Calculated properties

1. Ir2As2TeSe [P2_1, no. 4]: vdW-DF2 calculated band gap 0.6 eV
2. double perovskite Sr2AlTaO6 [Fm-3m], As substituting for Al, 1 in 4: r2SCAN (remark: doubtful) calculated largest gap near EF 1.974 eV